Simulation summary

Task: estimate the RPBE on r2SCAN geometries result for indium diffusing interstitially in Ta₂C (P3̄m1) (remark: not checked against measurements).
Answer: migration barrier within the (001) plane 3.09 eV, upper limit on the migration energy for diffusion in all three dimensions 3.73 eV, solution energy at the highest saddle point, relative to bulk In 11.88 eV, E_int − E_min, with E_int for the true interstitial and E_min for the lowest-energy form, on a host site 0.62 eV and Em for the direct interstitial mechanism, solute never residing on a host site 2.85 eV

Task: estimate the r2SCAN result for gallium diffusing interstitially in TaC (Fm3̄m) (remark: not checked against measurements).
Answer: migration energy for three-dimensional diffusion 2.51 eV, solution energy at the highest saddle point, relative to bulk Ga 11.51 eV, E_int − E_min, with E_int for the true interstitial and E_min for the lowest-energy form, on a host site 0.24 eV and Em for the direct interstitial mechanism, solute never residing on a host site 2.27 eV